Within r2SCAN+D3(BJ), a neutral Li interstitial in LaOH [R-3m] (24-atom cell, from the pure elements) is found to have an energy of formation of 0.84 eV.
A neutral Ba interstitial in Ba2MgAu3Zn4 [P-4m2] (30-atom cell, from the pure elements) was studied in GGA-PBEsol, where its energy of formation equals 2.06 eV.
Within GGA-PBEsol, neutral $\mathrm{V_{Ti}}$ in intermetallic TiMnFe$_4$ [F$\bar{4}$3m] (24-atom cell, from the pure elements) (remark: doubtful) is found to have an energy of formation of 5.25 eV.
Neutral $\mathrm{V_{Cu}}$ (9-fold site) in intermetallic AgCu$_2$Al [P4mm] (32-atom cell, from the pure elements) was studied in BEEF-vdW (remark: doubtful: it includes the strain energy of another functional's geometry), where its energy of formation equals 0.43 eV.
Neutral $\mathrm{V_{Sb}}$ in CoSb$_2$O$_6$ (cobalt(II) antimonate) [P$\bar{3}$1m] (27-atom cell, from the pure elements) was studied in WC (remark: not the ground state), where its energy of formation equals 5.00 eV.
Neutral $\mathrm{V_{Nb}}$ (15-fold site) in intermetallic Nb$_5$GaSn$_2$ [C2/c] (32-atom cell, from the pure elements) was studied in HSE06 hybrid DFT (remark: doubtful: it includes the strain energy of another functional's geometry), where its energy of formation equals 2.49 eV.
Neutral $\mathrm{P_{Ga}}$ (site 1 of 4) in Ga$_6$PAs$_5$ [R3] (24-atom cell, from the pure elements) was studied in PBEsol+D3 (remark: doubtful: it includes the strain energy of another functional's geometry), where its energy of formation equals 2.27 eV.
Within r2SCAN meta-GGA, a neutral Sn vacancy (8-fold site) in Hf5Sn4 [P63/mcm] (36-atom cell, Hf-rich) is found to have an energy of formation of -0.24 eV.
Neutral $\mathrm{V_{N}}$ (next to 2 Ti and 4 Zr) in zirconium titanium nitride ZrTi$_2$N$_3$ [I4/mmm] (30-atom cell, from the pure elements) was studied in r2SCAN meta-GGA, where its energy of formation equals 3.43 eV.
Within r2SCAN meta-GGA, a neutral Cu-on-Au antisite (next to 10 Au and 2 Cu) in Au8Cu [I4/mmm] (27-atom cell, Cu-rich) is found to have an energy of formation of -0.02 eV.
Within HSE06 hybrid DFT, neutral $\mathrm{Mg_{Pd}}$ (site 2 of 4) in intermetallic MgZr$_2$Pd$_9$ [P4/mmm] (24-atom cell, from the pure elements) (remark: doubtful: it includes the strain energy of another functional's geometry) is found to have an energy of formation of 0.57 eV.
Within HSE06 hybrid DFT, neutral $\mathrm{V_{Ba}}$ in barium copper phosphide BaCu$_2$P$_2$ [P4/nmm] (30-atom cell, from the pure elements) (remark: doubtful: it includes the strain energy of another functional's geometry) is found to have an energy of formation of 4.51 eV.
Within PET-MAD-S 1.6 (machine-learned potential), neutral $\mathrm{H_{i}}$ in lanthanum ruthenium rhodium arsenide LaRuRhAs$_2$ [I$\bar{4}$m2] (25-atom cell, from the pure elements) is found to have an energy of formation of 0.38 eV.
Neutral $\mathrm{V_{Au}}$ (site 3 of 3) in intermetallic La$_2$Au$_4$InGa$_3$ [P$\bar{4}$m2] (30-atom cell, from the pure elements) was studied in r2SCAN+SOC (remark: doubtful: it includes the strain energy of another functional's geometry), where its energy of formation equals 1.68 eV.
Neutral $\mathrm{V_{Zr}}$ (next to 6 N) in Zr$_8$In$_2$C$_3$N$_3$ [P$\bar{3}$m1] (48-atom cell, from the pure elements) was studied in r2SCAN+D3(BJ), where its energy of formation equals 3.93 eV.
Neutral $\mathrm{Ga_{Pd}}$ in intermetallic MgPd$_2$Ga [P4/mmm] (32-atom cell, from the pure elements) was studied in HSE06 hybrid DFT (remark: doubtful: it includes the strain energy of another functional's geometry), where its energy of formation equals 1.53 eV.
Within r2SCAN meta-GGA, neutral $\mathrm{V_{Zr}}$ in intermetallic Zr$_2$Ru$_3$In [P4/mmm] (24-atom cell, from the pure elements) is found to have an energy of formation of 5.66 eV.
Within r2SCAN meta-GGA, neutral $\mathrm{La_{i}}$ in lanthanum bismuth telluride La$_2$BiTe [I4$_1$/amd] (32-atom cell, from the pure elements) is found to have an energy of formation of 3.97 eV.
Within HSE06 hybrid DFT, neutral $\mathrm{Li_{i}}$ in Sr$_2$YAsO$_6$ [R$\bar{3}$] (30-atom cell, from the pure elements) (remark: doubtful: it includes the strain energy of another functional's geometry) is found to have an energy of formation of 2.44 eV.
Within HSE06+D3(BJ), neutral $\mathrm{V_{Te}}$ (site 3 of 9) in BiIn$_3$Sb$_2$Te$_9$ [P1] (30-atom cell, from the pure elements) (remark: doubtful: it includes the strain energy of another functional's geometry) is found to have an energy of formation of 2.11 eV.
Within vdW-DF2, a neutral Fe vacancy in BaFeSi3 [I4mm] (25-atom cell, from the pure elements) (remark: doubtful: it includes the strain energy of another functional's geometry) is found to have an energy of formation of -0.17 eV.
Within optB88-vdW, neutral $\mathrm{Al_{i}}$ in indium gallium aluminum phosphide In$_2$GaAlP$_4$ [Pc] (32-atom cell, from the pure elements) (remark: doubtful: it includes the strain energy of another functional's geometry) is found to have an energy of formation of 2.81 eV.
Within r2SCAN meta-GGA, a neutral Se vacancy (site 4 of 6) in MgZnSe2 [P3m1] (36-atom cell, from the pure elements) is found to have an energy of formation of 4.38 eV.
A neutral Pd vacancy (next to 9 Pd and 3 Ti) in Ti2Pd5 [P-1] (28-atom cell, Pd-rich) was studied in HSE06 hybrid DFT (remark: doubtful: it includes the strain energy of another functional's geometry), where its energy of formation equals 1.87 eV.
Within DFT-LDA, neutral $\mathrm{V_{Pd}}$ (site 1 of 5) in intermetallic Y$_3$Pd$_{12}$Ag [P4/mmm] (32-atom cell, from the pure elements) (remark: doubtful: it includes the strain energy of another functional's geometry) is found to have an energy of formation of 1.96 eV.
Within r2SCAN+SOC, neutral $\mathrm{Rh_{Al}}$ in intermetallic NbRh$_2$Al [P4/mmm] (32-atom cell, from the pure elements) is found to have an energy of formation of 3.53 eV.
Within r2SCAN meta-GGA, neutral $\mathrm{Zn_{i}}$ in Cd$_5$ZnS$_2$Te$_4$ [Pm] (24-atom cell, from the pure elements) is found to have an energy of formation of 2.22 eV.
Within GGA-PBEsol, neutral $\mathrm{v_{V}}$ (next to 1 Cr, 4 Mn and 9 V) in intermetallic V$_4$CrMn [P4/mmm] (24-atom cell, from the pure elements) is found to have an energy of formation of 3.81 eV.
A neutral Zn-on-Hf antisite in YHf2Zn6 [P6/mmm] (27-atom cell, from the pure elements) was studied in GGA-PBEsol, where its energy of formation equals 1.31 eV.
Within PET-OMAD-S (machine-learned potential), neutral $\mathrm{Li_{i}}$ in Ta$_2$O$_5$ (ditantalum pentoxide) [Cmmm] (28-atom cell, from the pure elements) is found to have an energy of formation of -2.11 eV.
Within r2SCAN meta-GGA, neutral $\mathrm{V_{Ca}}$ in calcium yttrium hafnium phosphide CaY$_2$HfP$_4$ [P2/m] (32-atom cell, from the pure elements) is found to have an energy of formation of 5.56 eV.
A neutral K-on-La antisite in KLaTi2O6 [Imm2] (40-atom cell, from the pure elements) was studied in r2SCAN meta-GGA, where its energy of formation equals 7.94 eV.